{"compound": "bare TiN(100)", "system": "reaction [C4H7O2]* + Ru(tmm)(CO)3 → [C4H7O2]Ru(tmm)(CO)2* + CO (Ru(tmm)(CO)3 = tricarbonyl(trimethylenemethane)ruthenium) at a full inhibitor layer of butanoic acid (bound by nPrCOOH → C4H7O2* + ½ H2; 5.6 per nm²), less one molecule per cell,, 1.78 nm² cell, gas at 10 Pa", "method": "transition-state theory on rev-vdW-DF2//r2SCAN+rVV10", "remark": "not checked against measurements; from a constrained structure, not a true saddle; its electronic state is in doubt; with estimated vibrations", "log10 k_fwd (k_fwd in s⁻¹, adsorbed reactant) at 250 °C": -34.0}